{"compound": "Zr7Nb2", "space_group": "P-6m2", "method": "GGA-PBE", "mean density of states in a window of roughly ±0.2 eV centred on EF [states/eV per atom]": 1.200}
{"compound": "HgPbO3", "space_group": "Cmcm", "method": "GGA-PBEsol", "remark": "doubtful", "mean density of states in a window of roughly ±0.2 eV centred on EF [states/eV per atom]": 0.086}